1. HF₂⁻-induced splitting of SiH₂(GeH₃)-GeH₃ (SiGe model cluster) at its Si–Ge bond under aqueous conditions, associative path, 1 extra explicit water, 1 M etchant: r2SCAN-D4/SMD//B3LYP-D4 (remark: this method missed its lab check; with so few waters the separated reactants lie too high, so the etchant seems too reactive) Gibbs energy of the reactant complex relative to the separated reactants (25 °C) 30.4 kJ/mol, Gibbs energy of the first transition state relative to the separated reactants (Si-F forms, 25 °C) 66.6 kJ/mol, Gibbs energy of the intermediate relative to the separated reactants (adduct, 25 °C) 52.4 kJ/mol, Gibbs energy of the second transition state relative to the separated reactants (Si-Ge breaks and 2 H transfers, 25 °C) 87.1 kJ/mol, Gibbs energy of the product complex relative to the separated reactants (25 °C) -43.7 kJ/mol